First-principles data

formula & space group & system & method & remark & result \\
\hline
interstitial Li in a bond-switching model of normal-density amorphous SiO2 & - & defect charge +1, EF at mid-gap, mean over cells (lowest-energy site in each) & DD-PBE0 on r2SCAN geometries & not checked against measurements; the glass is a bond-switching model & solution energy (against a free Li atom) -3.90 eV \\
the reaction COOH* → CO2* + H* on Ni(111) & - & - & optB88-vdW//rev-vdW-DF2 & not checked against measurements & reaction energy (each species adsorbed separately) -0.18 eV \\
single Mn atom on suspended graphene with one C vacancy and N substituted at all 3 rim sites & - & - & r2SCAN+rVV10 & not checked against measurements; assumes that the spin changes freely; leaving the opening costs more & barrier to pass through the sheet from where it lands 2.46 eV \\
gas-phase reaction Mo(OEt)5 → Mo(OEt)4 + OEt & - & - & a collision-limit estimate on r2SCAN-D4//PBE0-D3(BJ) & not checked against measurements & log10 of an upper bound on the high-pressure rate constant in s⁻¹ (200 °C) -13.4; log10 of an upper bound on the high-pressure rate constant in s⁻¹ (300 °C) -7.4; log10 of an upper bound on the high-pressure rate constant in s⁻¹ (400 °C) -3.2 \\
SiMe2(NMe2)2 adsorbed on bare C54-TiSi2(001) & - & adsorbed as the whole molecule, 0.64 per square nanometre & rev-vdW-DF2 & the thin slab distorts; the surface is metastable, as it has a lower form & shortest bond from adsorbate N to surface Ti 2.47 Å \\
In2O3(111) (bixbyite, Ia-3, fluorinated surface, 3.4 F/nm²) & - & reaction In(HCOO)* + F* + HCOOH(g) → In(HCOO)2* + HF(g) at a top In atom (originally bonded to 3 O and 3 F), surface area of 1.78 nm² per cell & RPBE//r2SCAN+rVV10 & not checked against measurements; a state may be metastable & reaction energy of the ligand's uptake 0.56 eV \\
SiI3OH(ads) → SiI2OH(ads) + I(ads) on Si-terminated Mo3Si(110) & - & - & harmonic transition-state theory on optB88-vdW//rev-vdW-DF2 & the same calculation in rev-vdW-DF2 missed its lab check on barriers; the barrier may be too low, as DFT didn't follow the whole path & log10 of the forward rate constant in s⁻¹ (200 °C) 8.8; log10 of the forward rate constant in s⁻¹ (300 °C) 9.5; log10 of the forward rate constant in s⁻¹ (400 °C) 10.0; log10 of the backward rate constant in s⁻¹ (300 °C, per site at unit coverages) 4.2; log10 of the reaction probability per collision from the gas (300 °C) 0.0 \\
bare Cu(111) surface & - & Cl atom (in ClSi; bonded to Si) of reacted SiCl2 (split into ClSi (on Cu) and Cl (on Cu)), coverage 1.14 × 10¹⁴ cm⁻² & PBEsol ΔSCF on r2SCAN+rVV10 geometries & its lab check passed, but had no case like this; other products may be lower & core-level Cl 2p3/2 binding energy (from the Fermi level, calibrated to one measured line) 199.15 eV \\
the gas-phase dissociative ionization e⁻ + BH(NH3) → BH + NH3⁺ + 2 e⁻ & - & - & PBE0-D3(BJ)//ωB97X-D3(BJ) & not checked against measurements; a ground state's spin is unsure & thermochemical threshold energy at 0 K 10.87 eV \\
[Cu(H2O)6]²⁺ + C2O4²⁻ = [Cu(C2O4)(H2O)4] + 2 H2O (aqueous) & - & ligand, in any protonation state: oxalate & ωB97M-V/C-PCM//B3LYP-D4 with no outer waters & the same calculation in ωB97M-V/SMD missed its lab check & log10 of the binding constant at 25 °C 25.7 \\
sinoite (Si2N2O) & - & P-on-Si substitution, charge -2, spin 1/2, about C1 symmetry, nucleus: N with 2 Si at 1.63 Å, 2.68 Å from the atom with the most spin & r2SCAN on HSE06 geometries & this charge is never the stable one; in a test radical the isotropic part was over 25% off the all-electron value & isotropic ¹⁴N hyperfine coupling a 29.0 MHz; axial ¹⁴N hyperfine coupling b (A∥ = a + 2b) 4.09 MHz \\
adsorbed TaCl5 on a fluorinated α-Al2O3 (0001) surface carrying 15.3 bridging F atoms per nm² & - & adsorbed as the whole molecule, 0.73 per square nanometre & r2SCAN+rVV10 & - & shortest nonbonded distance from adsorbate Ta to surface F 3.62 Å; largest change in Ta-Cl bond length on adsorption 0.046 Å \\
free-standing Hf0.5Zr0.5O2 slab (parent phase: polar orthorhombic Pca21, orientation: (001), cation layers: 6) & - & polar axis c, Hf and Zr in alternate planes, with 1 × (O replaced by N on the positive face and O replaced by F on the negative face) per 26 Å² cell & r2SCAN+rVV10 & not checked against measurements & mean cation Bader charge in cation layer 1 (counted from the polarization's positive face) 2.51 e; mean cation Bader charge in cation layer 2 (counted from the polarization's positive face) 2.60 e; mean cation Bader charge in cation layer 3 (counted from the polarization's positive face) 2.67 e; mean cation Bader charge in cation layer 4 (counted from the polarization's positive face) 2.67 e; mean cation Bader charge in cation layer 5 (counted from the polarization's positive face) 2.67 e; mean cation Bader charge in cation layer 6 (counted from the polarization's positive face) 2.64 e \\
bare RuAl(110) & - & surface Al atom (bonded to 6 Ru and 4 Al, and to Si of the adsorbate; 0.1 Å above the adsorbate-free surface's top heavy atom) beside intact adsorbed SiI4, coverage 1.00 per nm² & PBEsol ΔSCF on r2SCAN+rVV10 geometries & its lab check passed, but had no case like this; at best metastable, as a reacted form is lower & core-level Al 2p3/2 binding-energy shift (relative to the substrate's own line) 0.31 eV \\
(10-10) surface of AlN with one NH2 group bound to each outermost aluminum atom and one hydrogen atom to each outermost nitrogen atom & - & C atom (in C9H24HfN3; bonded to 3 H and C; one of 3 alike) of the adsorbed product of the step N-H* + Hf(NEtMe)4 → N-Hf(NEtMe)3* + HNEtMe, coverage 1.08 × 10¹⁴ cm⁻² & PBEsol ΔSCF on r2SCAN+rVV10 geometries & its lab check passed, but had no case like this; the product may have lower forms & core-level C 1s binding energy (from the vacuum level of the adsorbate-free surface, calibrated to one measured line) 288.55 eV \\
gas-phase reaction Ir(dmp)3 → Ir(dmp)2 + dmp & - & dmp: 3-dimethylaminopropyl & PBE0-D3(BJ) & - & Ir-C distance to the leaving ligand in the reactant 2.046 Å; Ir-N distance to the leaving ligand in the reactant 2.416 Å; total Wiberg-Mayer bond order to the leaving ligand 0.96; Bader charge on the leaving ligand in the reactant -0.22 e; electronic dissociation energy to unrelaxed fragments 450 kJ/mol \\
amorphous SiO2 with 4.1 OH/nm² & - & HfCl4 adsorbed on a full inhibitor layer of (3-aminopropyl)triethoxysilane (bound by APTES + H* → SiC7H18NO2* + C2H6O; 1.4 per nm²), less one molecule per cell,, 1.45 nm² supercell, gas pressure 10 Pa & transition-state theory on optB88-vdW//r2SCAN+rVV10 & not checked against measurements; one patch of a glass that a learned potential made; the slab has a lower form; with estimated vibrations & log10 of the equilibrium fractional coverage by the intact molecule, ignoring reactions (250 °C) 0.0 \\
trisilylamine adsorbed on fluorinated monoclinic ZrO2(-111), with 18.0 F per nm² & - & adsorbed as the whole molecule, 0.75 per square nanometre & r2SCAN+rVV10 & the surface is metastable, as it has a lower form; a bond of the surface opens & shortest bond from adsorbate H to surface Zr 2.18 Å; largest change in Si-H bond length on adsorption 0.035 Å; largest change in Si-N bond length on adsorption -0.030 Å \\
the reaction Ni(dmap)2* + H* → Ni(dmap)* + Hdmap* on Ni-terminated δ-Ni2Si(100) (axes b < a < c) & - & Hdmap: 1-dimethylamino-2-propanol, dmap: 1-dimethylamino-2-propoxide & rev-vdW-DF2 & this method missed its lab check; a lower path, on which other bonds change too, may exist; only an estimate, as no saddle converged & activation barrier from the separately adsorbed reactants 1.14 eV \\
near-interface N dangling bond back-bonded to two Si for Si2N2O on Si(001) & - & 0.9 Å into the amorphous Si2N2O from interface 1, total charge +1, reaction: N-H + H in a bond of the channel → bare N + H2 & HSE06 + transition-state theory with a kT/h prefactor & one path at one site in one model; the atom ends bonded to another, not bare; a route with other bond changes is lower; an end point may not be fully relaxed; more than one step, with one saddle converged; not checked against measurements & log10 of the zero-point-corrected reverse rate per second (at 125 °C) -0.7; log10 of the zero-point-corrected reverse rate per second (at 400 °C) 5.1 \\
NiAl (CsCl prototype), Σ3 (112)[1-10] symmetric tilt grain boundary, S on Al site & - & solute on the roomiest Al site, 0.80 nm² of boundary per solute atom & r2SCAN & not checked against measurements & segregation energy from a substitutional site in bulk NiAl (negative if bound) -0.38 eV \\
slab of GaN with SiO2-covered polar faces & - & O atom (bonded to 3 Si at 1.72 to 1.81 Å; 4.6 Å from the defect's centre; 3.0 Å into the amorphous SiO2 from the interface at the Ga face (0001) of GaN) at an O vacancy (charge +2; 1.2 Å into the amorphous SiO2 from the interface at the Ga face (0001) of GaN) in a stack & r2SCAN ΔSCF on HSE06 geometries & atoms' shifts narrowly missed their lab check; one small model of the interface; atoms move off their sites & core-level O 1s binding-energy shift (relative to the same atom without the defect) 2.78 eV \\
V_O–S complex near the a-HfO2/a-InGaZnO4 interface & - & in the amorphous InGaZnO4, 0.8 Å away from interface 1 & HSE06 & one site in one model; a metastable level; the glass itself may hold the carrier; includes a wider rearrangement of the stack; this method missed its lab check & transition level above valence band of amorphous InGaZnO4 (+1/0) 1.79 eV \\
isolated neutral Ni–As atom pair & - & pair potential normalized to the Coulomb repulsion of the bare nuclei, lowest electronic state obtained & scalar-relativistic r2SCAN & not checked against measurements & screening function (1.2 Å apart) 0.00306; screening function (1.3 Å apart) 0.00195; screening function (1.4 Å apart) 0.00118; screening function (1.5 Å apart) 0.000635; screening function (1.6 Å apart) 0.000257; screening function (1.8 Å apart) -0.000162 \\
rock-salt ScBi & Fm-3m & at the r2SCAN equilibrium geometry & r2SCAN with spin–orbit coupling + Boltzmann transport with a constant mean free path & not checked against measurements; without dispersion, so weakly bound layers or chains may lie too far apart & transverse orbital magnetoresistance Δρ/ρ (averaged over three axes, with field times mean free path at 100 T nm) 1.0 %; transverse orbital magnetoresistance Δρ/ρ (averaged over three axes, with field times mean free path at 1000 T nm) 59 %; longitudinal orbital magnetoresistance Δρ/ρ (averaged over three axes, with field times mean free path at 100 T nm) 0.067 %; longitudinal orbital magnetoresistance Δρ/ρ (averaged over three axes, with field times mean free path at 1000 T nm) 1.9 % \\
gas-phase reaction CH3CHO → CH3 + HCO & - & - & a collision-limit estimate on PBE0-D3(BJ) with Lindemann falloff & not checked against measurements & log10 of an upper bound on the rate constant in s⁻¹ (300 °C, in 100 Pa of N2) -15.8 \\
freestanding anatase-phase (I41/amd) TiO2 nanosheet with (001) faces and 6 cation layers & - & 2×2 slab, coverage of 3 HCl per 57 Å² on each face & LDA on r2SCAN+rVV10 geometries & not checked against measurements & surface energy (mean of both faces, relative to the crystal and free HCl at 0 K) -0.07 J/m2; energy change from the bare film (per HCl taken up, negative if favorable) -1.651 eV \\
m-phase Hf0.5Zr0.5O2 (P21/c) with a titanium content of 9.38% of all cations & - & zero stress, one Zr15Hf14Ti3O64 special quasirandom structure (SQS) & HSE06 & not checked against measurements & mean optical permittivity 4.51 \\
aqueous half-reaction [WO2(OH)(H2O)3]⁺ + e⁻ ⇌ [WO(OH)3(H2O)2] & - & - & ωB97M-V/C-PCM//B3LYP-D4 with no outer waters and a literature proton hydration energy & the same calculation in ωB97M-V/SMD missed its lab check & standard reduction potential vs SHE 0.15 V \\
clean Si(001) 2×1 & - & reaction Sn (adatom) + Si (top layer) → Sn (top layer) + Si (adatom) (an adatom's exchange into the top layer), A = 2.36 nm² per surface cell & HSE06-D3(BJ)//r2SCAN+rVV10 & not checked against measurements; a bare dimer is flat rather than buckled in some state; its electronic state is in doubt & reaction energy 0.23 eV \\
amorphous InGaZnO4 of low density (5.53 g/cm³) & - & O atom (neighbours Zn at 2.03 Å (which has 4 O), In at 2.12 Å (5 O), Zn at 2.15 Å (5 O), In at 2.16 Å (6 O); 4.91 Å from the defect) at an O vacancy (charge +1; the missing O was bonded to 1 Ga and 2 Zn; nearest metals Ga at 1.8 Å, Zn at 1.9 Å, Zn at 2.2 Å, Zn at 3.2 Å and Zn at 3.5 Å) & LAK on r2SCAN geometries & a learned potential made the glass; this form is never the stable one in HSE06 & net s spin on the atom (in its PAW sphere) 0.008 electrons; net p spin on the atom (in its PAW sphere) 0.083 electrons \\
breaking of the Si-N bond of the SiN_x model cluster Si(NH2)3-NHSiH3 by the H3PO4/H3O⁺ pair in water & - & 3 more waters included explicitly, 1 mol dm⁻³ etchant with its components already associated, proceeds associatively & ωB97M-V/C-PCM//B3LYP-D4 & this method missed its lab check; the change with temperature is unreliable; probably overstates the barrier, as another protonated group would leave first; ωB97M-V's Si-N barriers are far below those from measured etch rates & log10 of the Eyring rate per bond in s⁻¹ (80 °C, 1 mol/L of preassociated etchant) 7.9; log10 of the Eyring rate per bond in s⁻¹ (160 °C, 1 mol/L of preassociated etchant) 8.8 \\